Calculated properties

Task: estimate the r²SCAN result for Pt substituting for Pd in ZrPdIn5 [P4/mmm] (1 in 4).
Answer: mean density of states in a window of roughly ±0.4 eV centred on E_F 0.444 states/eV per atom

Task: estimate the HSE03 result for a neutral Ti_Ta center in TiTa₂NbMo₄ [R-3m, rhombohedral] (32 atoms/cell).
Answer: mean density of states in a window of roughly ±0.4 eV centred on E_F 0.942 states/eV per atom